Computed values

crystal  system  theory  remark  result
Langmuir–Hinshelwood step between Ir(hfac)* and O* forming Ir(CF3C(O)CC(CF3)O)* and OH* on Ir(100)  hfac: hexafluoroacetylacetonate  rev-vdW-DF2  -  carbon-hydrogen distance in the activated complex (bond being broken) 1.52 Å; forming H-O bond distance at the TS 1.13 Å; magnitude of the imaginary frequency at the transition state in the rigid-slab approximation 939 cm^-1; transition-state net Bader charge of the adsorbate -1.33 e; zero-point energy contribution to the forward activation barrier -0.16 eV
surface reaction CH3CH(CH3)OH* → CH3CH(CH2)OH* + H* on the (111) face of rhodium at an initial methylcyclopentadienyl (MeCp) coverage of 1.9 nm⁻²  in-plane cell area 1.57 nm²  rev-vdW-DF2  -  carbon-hydrogen distance in the activated complex (bond being broken) 1.52 Å; magnitude of the imaginary frequency at the transition state in the rigid-slab approximation 961 cm^-1; transition-state net Bader charge of the adsorbate -0.09 e; zero-point energy contribution to the forward activation barrier -0.17 eV
HCO* dissociating to CO* + H* on Al/Cu-terminated η2-CuAl(001) (b < c < a)  -  rev-vdW-DF2  -  carbon-hydrogen distance in the activated complex (bond being broken) 1.70 Å; magnitude of the imaginary frequency at the transition state in the rigid-slab approximation 291 cm^-1; transition-state net Bader charge of the adsorbate -0.95 e; zero-point energy contribution to the forward activation barrier -0.16 eV
reaction Ru(cymene)(tmm)* → Ru(cyclo[C(C(CH3)2)CHCHC(CH3)CHCH])(tmm)* + H* on Ru(0001) precovered with 10.1 H per nm²  1.59 nm² cell, cymene: p-cymene, tmm: trimethylenemethane  rev-vdW-DF2  the search may have missed a lower arrangement of the layer  carbon-hydrogen distance in the activated complex (bond being broken) 1.45 Å; magnitude of the imaginary frequency at the transition state in the rigid-slab approximation 789 cm^-1; transition-state net Bader charge of the adsorbate -0.12 e; zero-point energy contribution to the forward activation barrier -0.13 eV